crystal & symmetry & case & functional & remark & substitutional energy [eV] \\
\hline
Nb4InGaB2 & P-6m2 & Pb substituting for In, 1 in 4 & r2SCAN & - & 0.34 \\
Sc6PdSi2 & P31m & Bi substituting for Si, 1 in 6 & HSE06 & doubtful: the cells may differ in a second way, such as a distortion that only some of them made, so their differences needn't come from the stated change & -0.23 \\
trigonal ditungsten carbide & P-31m, no. 162 & Sc_W, 1 in 18 & LDA & doubtful: it includes the strain energy of another functional's geometry & -1.57 \\
monoclinic Ir-Pt compound Ir3Pt & C2/m, no. 12 & Pd_Pt, 1 in 9 & PBEsol & - & -0.02 \\
monoclinic CdAt3 & C2, no. 5 & I_At (site 1 of 4), 1 in 24 & r2SCAN+rVV10 & doubtful: it includes the strain energy of another functional's geometry & -0.29 \\
cubic potassium tantalum bismuth oxide (K4Ta3BiO12) & Im-3m, no. 229 & Nb_Ta, 1 in 6 & BEEF-vdW & - & 0.63 \\
tetragonal scandium aluminum germanide (ScAlGe) & P4/nmm, no. 129 & Hf_Sc, 1 in 8 & PET-OMAD-S (machine-learned potential) & - & 0.19 \\
alpha-MoB2 & P6/mmm & Br substituting for B, 1 in 16 & HSE06 & - & 6.29 \\
Si7C & I-42m & B substituting for C, 1 in 8 & PBEsol & - & 0.19 \\
zinc blende cadmium sulfide & F-43m, no. 216 & Se_S, 1 in 16 & LDA & - & 0.60 \\
tetragonal Nb-Ir compound NbIr & P4/mmm, no. 123 & Zr_Ir, 1 in 16 & r2SCAN & - & 1.36 \\
orthorhombic Mn-Fe-Pt-Pd compound Mn3Fe6Pt2Pd & Pmm2, no. 25 & Al_Pt (next to 6 Fe, 6 Mn, 1 Pd and 1 Pt), 1 in 4 & PBEsol & - & -0.26 \\
Ni5Al3 & Cmmm & Au substituting for Ni (next to 6 Al and 6 Ni), 1 in 20 & PBEsol & - & 0.70 \\
Sn2S3Se & - & Sb substituting for Se in a sheet, 1 in 6 & r2SCAN & - & 2.17 \\
cubic Fe-Ir compound FeIr3 & Pm-3m, no. 221 & Bi_Fe, 1 in 8 & PBEsol & doubtful & 2.91 \\
L10 AuCu & P4/mmm & Zn substituting for Cu, 1 in 16 & HSE06 & - & -0.35 \\
trigonal Mg-Y-Pd-Ga compound Mg3Y3PdGa2 & P31m, no. 157 & La_Y, 1 in 9 & PBEsol & - & 0.32 \\
β-lithium orthotantalate & - & P_O (site 4 of 4), 1 in 16 & MACE-MPA-0 (machine-learned potential) & - & 7.33 \\
orthorhombic titanium niobium tungsten nitride (TiNbW2N4) & Amm2, no. 38 & O_N (next to 2 Nb, 1 Ti and 3 W), 1 in 12 & r2SCAN+rVV10 & - & -0.03 \\
orthorhombic ordered Ga0.4Al0.6N & Imm2, no. 44 & Cd_Al (site 2 of 2), 1 in 15 & BEEF-vdW & doubtful: it includes the strain energy of another functional's geometry & 5.97 \\
tetragonal ReSTe & I-4m2, no. 119 & Ce_Re, 1 in 8 & PBEsol & - & -1.29 \\
hexagonal Pt-In compound Pt3In2 & P6_3/mmc, no. 194 & Bi_In (site 3 of 3), 1 in 16 & HSE06 & - & 1.24 \\
tetragonal Ir-Pt-Sn compound IrPtSn4 & P4/mmm, no. 123 & Cu_Ir, 1 in 4 & PBEsol & - & 1.27 \\
Sn2Ge5 & Cm & As substituting for Ge (site 3 of 10), 1 in 30 & r2SCAN+SOC & doubtful: it includes the strain energy of another functional's geometry & 0.18 \\
tetragonal ordered ScCu2Ga1.5Al0.5 & P-4m2, no. 115 & Fe_Al, 1 in 4 & r2SCAN+rVV10 & doubtful: it includes the strain energy of another functional's geometry & 1.56 \\
trigonal titanium vanadium indium carbide (TiVInC) & P-3m1, no. 164 & Zn_In, 1 in 8 & LDA & doubtful: it includes the strain energy of another functional's geometry & 0.25 \\
Mo2GaC MAX phase & - & Ru_Mo, 1 in 16 & MACE-MPA-0 (machine-learned potential) & - & 0.59 \\
orthorhombic Ba-Ag-Bi compound BaAg2Bi2 & Cmme, no. 67 & Au_Bi (5-fold site), 1 in 12 & PET-OMat-S (machine-learned potential) & - & 0.27 \\
rhombohedral Sc2AsTe & R-3m, no. 166 & Br_Te, 1 in 7 & r2SCAN+SOC & doubtful: it includes the strain energy of another functional's geometry & 0.10 \\
Cs2InF5 & P4/mmm & Rb substituting for Cs, 1 in 8 & r2SCAN+D4 & - & 0.19 \\
trigonal strontium lanthanum copper antimonide (SrLaCu2Sb2) & P-3m1, no. 164 & Ca_La, 1 in 4 & HSE06 & - & 0.69 \\
orthorhombic magnesium cadmium zinc telluride (MgCd4Zn2Te7) & Imm2, no. 44 & Hg_Zn (site 1 of 2), 1 in 4 & PBEsol & - & 0.45 \\